[LAK + Boltzmann transport with a constant mean free path] Bi2Nb3S6 in #193, r2SCAN-relaxed structure (remark: the same calculation in r2SCAN missed its lab check): n_H(295 K) from the magnitude of the mean Hall coefficient = 0.451 ×10²² cm⁻³, Hall mobility at 295 K normalized to a 1 nm mean free path = 4.11 cm²/(V s)
[HSE06 + Boltzmann transport with a constant mean free path] Bi2Te3-type indium(III) telluride in #166, r2SCAN-relaxed structure (remark: the same calculation in r2SCAN missed its lab check; without dispersion, so weakly bound layers or chains may lie too far apart; so anisotropic that a polycrystal's value can lie far from the mean): n_H(295 K) from the magnitude of the mean Hall coefficient = 0.779 ×10²² cm⁻³, Hall mobility at 295 K normalized to a 1 nm mean free path = 0.983 cm²/(V s)